DFT results

formula	case	functional	remark	result
aqueous cleavage of the Ti-N bond of Ti(NH2)3-NHTi(NH2)3 (a cluster model of a nitrogen-rich nitride of Ti) by HF with H3O⁺	3 further explicit waters, etchant at 1 mol/L, its parts already together, a path on which the metal first binds the new group	ωB97M-V/C-PCM//B3LYP-D4	this method missed its lab check; the metal has fewer neighbors than in many solids, so may react far more easily than its film; the metal may hold too few waters; ωB97M-V's barriers on metals are below measured ones; forms with a further bridge, which can be much lower, were left out	Gibbs energy of activation at 25 °C taken as the largest increase from the reactants or any preceding minimum 51.6 kJ mol⁻¹; log10 of the per-bond transition state theory rate in s⁻¹ at 25 °C with 1 M preformed etchant complex 3.8
breaking of the Si-O bond in a cluster model of SiO2, SiF3-OSiH3, on reaction with F⁻ in the aqueous phase	1 further explicit water, etchant at 1 mol/L, an alternative to the lowest path found, associative path	ωB97M-V/SMD//B3LYP-D4	this method missed its lab check; rough, as a constrained structure stands in for a saddle; with so few waters the barrier may be far off	Gibbs energy of activation at 25 °C taken as the largest increase from the reactants or any preceding minimum 78.1 kJ mol⁻¹
Ti(OH)3-NHTi(OH)3 + H2PO4⁻ reaction in water (Ti–N cleavage, cluster model of an oxidized Ti nitride surface)	3 further explicit waters, etchant at 1 mol/L, an alternative to the lowest path found, a path on which the metal first binds the new group	ωB97M-V/SMD//B3LYP-D4	this method missed its lab check; the metal has fewer neighbors than in many solids, so may react far more easily than its film; the metal may hold too few waters; ωB97M-V's barriers on metals are below measured ones; forms with a further bridge, which can be much lower, were left out	Gibbs energy of activation at 25 °C taken as the largest increase from the reactants or any preceding minimum 49.4 kJ mol⁻¹
the aqueous cleavage of the In-O bond of In(OH)F(H2O)-OIn(OH)2(H2O) (a cluster model of In2O3) by F⁻	3 further explicit waters, etchant at 1 mol/L, a path on which the metal first binds the new group	ωB97M-V/C-PCM//B3LYP-D4	this method missed its lab check; the metal has fewer neighbors than in many solids, so may react far more easily than its film; the metal may hold too few waters; ωB97M-V's barriers on metals are below measured ones; forms with a further bridge, which can be much lower, were left out	Gibbs energy of activation at 25 °C taken as the largest increase from the reactants or any preceding minimum 40.4 kJ mol⁻¹; lg(k/s⁻¹) per bond from Eyring theory at 25 °C and c(etchant) = 1 mol/L 5.7